Computed values

compound, case, method, remark, shortest bond from adsorbate Rh to surface Rh [Å], shortest bond from adsorbate Cl to surface Rh [Å], shortest bond from adsorbate P to surface Rh [Å], Rh-Cl bond length within the adsorbate [Å], longest Rh-P bond length within the adsorbate [Å], longest F-P bond length within the adsorbate [Å]
"RhCl(PF3)2* on CH3-precovered Rh(211), 7.9 CH3 nm⁻²", 1.78 nm² of surface per periodic cell, rev-vdW-DF2, "the layer rearranges into a higher form than its reference, and a lower one may exist; a pose with a barely broken bond is lower; an adsorbed state may be short-lived; the search may have missed a lower arrangement of the layer", 2.64, 2.46, 2.17, 2.40, 2.97, 1.60